Computed values

- PtPdCo$_{2}$Si$_{2}$Ge$_{2}$ in Pm: DFT-LDA density of states within about 0.4 eV of the Fermi energy 0.338 states/eV per atom